Calculations on a (101̄0)-oriented surface of hexagonal Zr-Ni-Cu-Al compound Zr₃NiCu₂Al₃ [P6̄2m, #189] (5.6 Å thick) with HSE06 (remark: doubtful: it includes the strain energy of another functional's geometry) yield a surface formation energy of 2.17 J/m2.
With LDA, we obtain for a (110)-oriented surface of cubic tantalum osmium antimonide (TaOsSb) [F4̄3m, #216] (13.1 Å thick) (remark: doubtful: it includes the strain energy of another functional's geometry) a surface formation energy of 2.29 J/m2.
Calculations on the (100) surface of B5P2AsSb2 [C2] (7.7 Å film) with PBEsol yield an EA of 4.56 eV.
Calculations on a (110)-oriented surface of monoclinic titanium tungsten carbide (Ti₂W₂C₃) [C2/m, #12] (8.7 Å thick) with PBEsol yield a surface formation energy of 3.29 J/m2.